DFT results

PBEsol + Landauer transport predicts that Ta at the Σ11 (332)[1-10] symmetric tilt grain boundary in bcc Mo (substituting for Mo, 1.07 solute atoms per nm²) (remark: the same calculation in r2SCAN missed its lab check on pure metals' clean boundaries; may not be converged) has a specific resistance added to the clean boundary's of -0.028 fΩ m², a specific resistance of 0.858 fΩ m², a mean electron reflection probability of 51.7 % and a Landauer conductance per area of 0.6026 ×10¹⁵ S/m².

LDA + Landauer transport gives Co solute at the (11-23)[1-100] STGB in hcp Ru (substitutional (Ru replaced), solute loading 3.63 atoms per nm²) (remark: the same calculation in r2SCAN missed its lab check on pure metals' clean boundaries; the solute changed the boundary's structure; what a magnetic solute adds depends strongly on the functional; the functionals differ on the solute's moment; may not be converged) a specific resistance added to the clean boundary's of -0.020 fΩ m², a specific resistance of 0.624 fΩ m², a mean electron reflection probability of 52.0 % and a Landauer conductance per area of 0.8338 ×10¹⁵ S/m².